Computed values

crystal, functional, "O-H distance (broken bond, in the product) [Å]", "O-H Mayer bond order (broken bond, in the product)", Ir-O distance (new bond in the product) [Å], Ir-O Mayer bond order (new bond in the product), Ir-H distance (new bond in the product) [Å], Ir-H Mayer bond order (new bond in the product)
gas-phase oxidative addition IrCp + CH3OH → IrH(CH3O)Cp, ωB97X-D3(BJ), 2.33, 0.00, 1.91, 0.94, 1.60, 0.93